With DFT-r2SCAN, we obtain for Mg incorporated on the Nb sublattice in niobium carbide (NbC) (space group Fm$\bar{3}$m, No. 225) a net Bader charge of magnesium of 1.70 e, a μ(Mg) of 0 μB, a relaxation volume of -0.4 Å3 and a minimum Mg-C distance of 2.26 Å.
With r2SCAN+rVV10, we obtain for the band of the O-H stretch of weakly hydrogen-bonded OH bonded to Si (the lower in wavenumber of 2 such; 2 modes per cell) at the reacting site before the step O-H* + HfBr4 → O-HfBr3* + HBr on hydroxylated α-cristobalite SiO$_2$(101) (single silanols, 4.9 OH/nm²) (A$_{cell}$ = 1.6 nm²) (remark: not checked against measurements) an infrared intensity per cell for polarization perpendicular to the surface of 37 km/mol.
Calculations on Mo(NH)(PF$_3$)$_2$* dissociation to Mo(NH)(PF$_3$)* + PF$_3$* on β-Mo$_2$N(001) (Mo/N termination) with r2SCAN+rVV10//rev-vdW-DF2 (remark: the same calculation in rev-vdW-DF2 missed its lab check; only an estimate, as no saddle converged) yield an activation energy from the adsorbed reactant of 0.51 eV.
With DD-RSH-CAM, we obtain for C incorporated on the Bi sublattice in Aurivillius-phase strontium bismuth tantalate (space group Cmc2$_1$, No. 36) (remark: a charge may not be stable; this method missed its lab check) a trap level E$_t$ − E$_v$ (+/-) of 4.39 eV and a trap depth E$_c$ − E$_t$ (+/-) of 0.04 eV.
Calculations on intact adsorbed SiMe3(NMe2) on clean 4H-SiC (11$\bar{2}$0) (θ = 0.93 nm⁻²) with r2SCAN on r2SCAN+rVV10 geometries (remark: at best metastable, as a reacted form is lower) yield a vacuum level (VL) shift due to the adsorbate, referenced to the adsorbate-free surface of -1.48 eV.
With LAK on r2SCAN geometries, we obtain for 4H-SiC:Cd (P63mc, [Cd] = 3.0×10²¹ cm⁻³, 6.25% of Si sites) (periodic neutral impurity centers of 3m symmetry, hexagonal site with a first shell of 4 C, pristine r2SCAN lattice vectors, non-SOC calculation) (remark: not checked against measurements; another form is close in energy, and other methods may prefer it; one dopant per cell can't show mixed charge states) a free carriers per dopant in the host bands of 0.00.
With RPBE//r2SCAN+rVV10, we obtain for the reaction Al(acac)3* → Al vacancy + Al(acac)3(g) at a top Al atom (originally bonded to 6 F) on 6-fold site of α-AlF$_3$(01$\bar{1}$2) (A = 1.92 nm² per surface cell) (remark: not checked against measurements; a state may be metastable; crowded by its periodic images) an energy change on desorption of the etch product of 0.51 eV.
With harmonic transition-state theory on RPBE//rev-vdW-DF2, we obtain for RuCl2(CO)3* → RuCl2(CO)2* + CO* on Ru(0001) precovered with 13.8 Al atoms/nm² (slab cell with a surface area of 1.02 nm²) (remark: the surface itself rearranges; only an estimate, as no saddle converged; may be too fast, as any rise to the separated fragments isn't counted) a log10 of the reaction probability per gas-surface collision at 300 °C of 0.0.